Computed values

At the LAK on r2SCAN geometries level, a Ga atom (bonded to 4 O; 3.15 Å from the defect) at an O vacancy holding one H (charge -1; as H on metal; the missing O was bonded to 3 Ga; nearest metals Ga at 1.7 Å, Ga at 1.9 Å, Ga at 2.1 Å, Ga at 3.1 Å and Ga at 3.3 Å) in amorphous Ga$_{2}$O$_{3}$ (a-Ga$_{2}$O$_{3}$) (remark: such values missed their lab check; a learned potential made the glass; metals trap two of the electrons; includes a lasting rearrangement of the glass) shows a quadrupole interaction constant C_Q of the ⁷¹Ga nucleus of 18.3 MHz.

According to LAK on r2SCAN geometries, a Ga atom (bonded to 5 O; 2.96 Å from the defect) at interstitial H (charge +1; as a hydroxyl; nearest metals Zn at 2.3 Å, Ga at 2.4 Å, Zn at 2.8 Å, Ga at 3.0 Å and Ga at 3.1 Å) in a-Ga-Zn-O (cation ratio Ga:Zn = 2:1) (remark: such values missed their lab check; a learned potential made the glass) has a quadrupole interaction constant C_Q of the ⁷¹Ga nucleus of -11.3 MHz.

According to r2SCAN meta-GGA, a Ga atom (bonded to 4 O; 3.35 Å from the defect) at interstitial H (charge -1; as a hydroxyl; nearest metals Ga at 2.6 Å, In at 2.7 Å, Ga at 2.8 Å, Ga at 2.9 Å and Ga at 3.2 Å) in a-In-Ga-O (cation ratio In:Ga = 1:5) (remark: such values missed their lab check; a learned potential made the glass; metals trap two of the electrons, and in HSE06 such forms are almost never as stable as charge +1; includes a lasting rearrangement of the glass; the sign means little, as η is near 1) has a quadrupole interaction constant C_Q of the ⁷¹Ga nucleus of 15.2 MHz and a quadrupolar asymmetry parameter η$_{Q}$ of 0.96.

According to r2SCAN with semicore states, a Ga atom (bonded to 4 O at 1.80 to 1.91 Å) (the 3rd highest in coupling of 3 such) in a-In-Ga-O (cation ratio In:Ga = 1:2) (defect-free, quenched sample 7) (remark: such values missed their lab check; a learned potential made the glass; the sign means little, as η is near 1) has a quadrupole interaction constant C_Q of the ⁷¹Ga nucleus of -20.8 MHz.

At the LAK on r2SCAN geometries level, a Ga atom (bonded to 4 O; 3.89 Å from the defect) at an O vacancy (charge +2; the missing O was bonded to 2 Ga and 1 Zn; nearest metals Ga at 1.9 Å, Zn at 2.1 Å, Ga at 2.6 Å, Ga at 3.4 Å and Ga at 3.4 Å) in amorphous multicomponent oxide with In, Ga and Zn cations in a mole ratio of 1:4:1 (remark: such values missed their lab check; a learned potential made the glass; includes a lasting rearrangement of the glass) shows a quadrupole interaction constant C_Q of the ⁷¹Ga nucleus of 17.2 MHz.

According to LAK on r2SCAN geometries, a Ga atom (neighbours O at 1.80, 1.85 and 1.87 Å; H at 1.57 Å; nearest metal Zn at 3.00 Å; 1.57 Å from the defect) at an O vacancy holding two H (charge 0; as two H on metals; the missing O was bonded to 2 Ga and 1 Zn; nearest metals Ga at 1.7 Å, Ga at 2.0 Å, Zn at 2.4 Å, Zn at 3.0 Å and Zn at 3.3 Å) in a-Ga-Zn-O (cation ratio Ga:Zn = 1:1) (remark: such values missed their lab check; a learned potential made the glass) has a quadrupole interaction constant C_Q of the ⁷¹Ga nucleus of -8.8 MHz and a quadrupolar asymmetry parameter η$_{Q}$ of 0.56.

According to HSE06 on r2SCAN geometries, a Ga atom (bonded to 5 O; 3.68 Å from the defect) at interstitial H (charge -1; as H on metal; nearest metals Ga at 1.6 Å, Ga at 2.1 Å, Ga at 2.5 Å, Ga at 3.0 Å and Ga at 3.7 Å) in a-Ga-Zn-O (cation ratio Ga:Zn = 5:1) (remark: such values missed their lab check; a learned potential made the glass; usually not the lowest form at this charge; includes a lasting rearrangement of the glass) has a quadrupole interaction constant C_Q of the ⁷¹Ga nucleus of 7.3 MHz.

According to r2SCAN meta-GGA, a Ga atom (bonded to 4 O; 3.57 Å from the defect) at an O vacancy holding two H (charge 0; as two H on metals; the missing O was bonded to 1 In, 2 Ga and 1 Zn; nearest metals Ga at 2.0 Å, Ga at 2.2 Å, In at 2.3 Å, Zn at 2.8 Å and Ga at 3.4 Å) in amorphous In-Ga-Zn oxide (In:Ga:Zn = 2:3:1) (remark: such values missed their lab check; a learned potential made the glass) has a quadrupole interaction constant C_Q of the ⁷¹Ga nucleus of -8.6 MHz and a quadrupolar asymmetry parameter η$_{Q}$ of 0.70.